| formula | system | method | mean internuclear distance r of the bonds taking part in the stretch [angstrom] |
|---|---|---|---|
| α-cristobalite SiO2(101) with 4.9 single silanols per nm² | band of the O-H stretch of weakly hydrogen-bonded OH bonded to Si (one mode per cell) at the reacting site before the step O-SiMe3* + ZnEt2 → O-ZnEt* + SiMe3Et (earlier: SiMe3(NMe2) binds at O-H and loses NMe2 as HNMe2), 1.6 nm² cell | rev-vdW-DF2 | 0.976 |